DFT results

## MnCo2Al (110) (space group Fm-3m), 9.9 Å film
PBEsol results
average DOS within approximately ±0.2 eV of the Fermi level: 0.895 states/eV per atom
spin polarization near the Fermi level: 36.52 %
maximum local spin moment: 3.007 Bohr magnetons

## Ba2Ir3O8 (space group C2/m), Cl substituting for O (site 2 of 3), 1 in 16
HSE06 results
remark: doubtful: the average over energy may be far from the value at the Fermi level itself, and can even change the other way
average DOS within approximately ±0.4 eV of the Fermi level: 0.191 states/eV per atom

## Hf2MoPd (space group Fm-3m)
PBEsol+DMFT results
theoretical energy gap: 0.00 eV

## Zr3PdCu2Al3 (space group P-62m), Au dopant on a Cu site, 1 in 12
optPBE-vdW results
remark: doubtful: it includes the strain energy of another functional's geometry
substitution energy E_sub: -0.62 eV

## NiCo2Si2 (space group Pmma)
r2SCAN results
volume per atom: 11.3 Å³/atom

## TiTa (100) (space group Cmmm), 4.6 Å film
EAM (force field) results
γ_surf: 1.63 J m⁻²

## RbAlSbH (space group R3m)
r2SCAN results
me*: 0.40 m₀

## GdCd2 (space group P6/mmm)
PBEsol results
average DOS within approximately ±0.4 eV of the Fermi level: 1.355 states/eV per atom
spin polarization near the Fermi level: -44.65 %
maximum local spin moment: 7.231 Bohr magnetons

## Sc2MoO6 (space group I-42m)
HSE06+BSE results
binding energy of the first direct exciton: 0.983 eV
first bright exciton energy EX: 4.340 eV
n(589 nm) with excitonic effects: 2.251

## SnAgAuInBi (space group P3m1)
PBEsol results
remark: doubtful: the cell and its end members may not have kept one structure
excess enthalpy over a mechanical mixture of P3m1 SnAu2InBi and P3m1 SnAg2InBi: 88.33 meV per atom

## ScMoO2 (space group R-3m)
HSE06 results
average DOS within approximately ±0.2 eV of the Fermi level: 0.359 states/eV per atom
Fermi-surface average of vF: 6.248 10⁵ m/s

## TiPdZn2 (110) (space group F-43m), 6.5 Å film
PBEsol results
vacuum work function: 4.35 eV

## Ba3CaTe4 (space group Cmmm), neutral O interstitial defect, 32-atom cell
HSE06 results
theoretical max. energy gap near EF: 2.289 eV
theoretical energy gap between occupied and unoccupied states: 2.289 eV

## La2PtPd (space group R-3m)
rMS-RPBEl results
average DOS within approximately ±0.2 eV of the Fermi level: 0.533 states/eV per atom
Fermi-surface average of vF: 5.084 10⁵ m/s

## RuSeTe (space group P21/c), Bi substituting for Te, 1 in 8
r2SCAN results
substitution energy E_sub: 1.01 eV

## 6H hexagonal perovskite Ba3SrTa2O9, N dopant on an O site (5-fold site), 1 in 18
HSE06 results
remark: doubtful
theoretical max. energy gap near EF: 2.161 eV

## InBiO4 (space group P2/c), neutral vacancy on the O sublattice (next to 2 Bi and 1 In), 24-atom cell, from the pure elements
LAK results
remark: doubtful: it includes the strain energy of another functional's geometry
defect formation energy: 2.10 eV

## orthorhombic CaZrO3 (space group Pnma), Sr substituting for Zr, 1 in 8
r2SCAN+D3(BJ) results
net spin magnetisation per cell: 2 Bohr magnetons
maximum local spin moment: 0.581 Bohr magnetons

## barium tungstate (space group C2/c), Ni dopant on a W site, 1 in 4
r2SCAN results
theoretical energy gap between occupied and unoccupied states: 0.467 eV

## chalcopyrite silver gallium sulfide, Y dopant on an Ag site, 1 in 16
r2SCAN results
remark: doubtful: the moment doesn't fit the electron count, so bands are partly filled on this k-mesh
net spin magnetisation per cell: 1.546 Bohr magnetons
maximum local spin moment: 0.327 Bohr magnetons

## UCuGa (space group P63/mmc)
PBEsol results
theoretical energy gap: 0.00 eV

## Fe3GaAl2 (space group P4/mmm)
PET-OMat-S (machine-learned potential) results
softest optical mode frequency at q = 0 (negative if unstable): 145.2 cm^-1

## FeCo2Ni2 (space group Cm)
PBEsol results
volume per atom: 10.5 Å³/atom

## TiMo2GaC2 (space group P63/mmc), neutral Ga-on-Ti antisite defect, 48-atom cell
PBEsol results
average DOS within approximately ±0.4 eV of the Fermi level: 0.435 states/eV per atom